At the DFT-HSE06 level, substitutional copper in c-silicon (charge -2, spin 1/2, about Cs symmetry, nucleus: Si with 4 Si at 2.36 to 2.37 Å, 2.37 Å from the atom with the most spin, mean of 2 alike) (remark: the isotropic part lacks core polarization) shows a ²⁹Si isotropic hyperfine coupling constant of -12.5 MHz and a b(²⁹Si) (A∥ = a + 2b) of -2.52 MHz.